1. tetragonal FeTaZr2 (P4mm, no. 99): DFT-PBEsol polycrystalline longitudinal elastic wave velocity v_l 4.509 km/s, S-wave velocity of the polycrystalline material 2.157 km/s, Θ_D (elastic) 276.8 K
2. cubic OsTaSb (F-43m, no. 216): PET-MAD-S 1.6+D3(BJ) (machine-learned potential) polycrystalline longitudinal elastic wave velocity v_l 4.718 km/s, S-wave velocity of the polycrystalline material 2.510 km/s, Θ_D (elastic) 310.2 K